Simulation summary

Task: estimate the vdW-DF-cx result for SnSi3C4 (space group P3m1) (+3% biaxial strain in the (0001) plane).
Answer: atomic volume 13 Å³ per atom

Experiment gives ZnO (hexagonal, P63mc) a band gap of 3.3 eV.
Q: What does HSE06 give for zinc oxide (space group P63mc)?
A: The computed minimum vertical band gap is 2.349 eV.

Task: estimate the GW (G0W0 from PBEsol) result for LiNbO2 (space group P63/mmc).
Answer: computed band gap E_g 2.4 eV

Task: estimate the PBE result for manganese sulfide (space group P63mc) (at 2 GPa) (remark: doubtful).
Answer: computed band gap E_g 0.0 eV

Q: What does GFN1-xTB (tight binding) give for SnSi7C8 (space group Cm) (+1.5% shear strain between [001] and [010])?
A: The electron effective mass is 0.59 m₀.

Task: estimate the PBE result for dicobalt phosphide (space group Fm-3m) (+2.25% biaxial strain in the (001) plane, other dimensions held).
Answer: average v_F 4.674 10⁵ m/s

Q: What does MEAM (force field) give for MnFeNi6 (space group P4/mmm) (+1% uniaxial strain along [001])?
A: The E(ε) − E(0) is 0.492 meV per atom and the uniaxial stress (tension positive) is 1.379 GPa.

Q: What does GFN1-xTB (tight binding) give for ordered WS1.5Se0.5 (space group P-3m1)?
A: The total-energy difference E − E(ordered P3m1) is 4.252 meV per atom.

Q: What does r2SCAN+D3(BJ) give for ordered WS0.5Se1.5 (space group P3m1) (+1.5% uniaxial strain along [1-100])?
A: The a is 3.298 Å, the lattice constant c is 12.88 Å, the ρ is 8.796 g/cm3, the average nearest-neighbor distance is 2.488 Å, the distance from tungsten to the closest atom in its first coordination shell is 2.419 Å and the longest W bond length in the first coordination shell is 2.541 Å.

Task: estimate the PBEsol result for CuRu (space group P-6m2).
Answer: ρ 10.78 g/cm3, average nearest-neighbor distance 2.608 Å, a 2.608 Å, lattice constant c 4.304 Å and average of the 12 shortest interatomic distances from the Cu site 2.617 Å

Task: estimate the rVV10 result for Sn3PtS8 (space group P-3m1).
Answer: wavenumber of the lowest-lying optical phonon at the Brillouin zone centre (negative if imaginary) 19.69 cm⁻¹

Q: What does PBE give for PNbS4 (space group I-4)?
A: The wavenumber of the lowest-lying optical phonon at the Brillouin zone centre (negative if imaginary) is 95.69 cm⁻¹.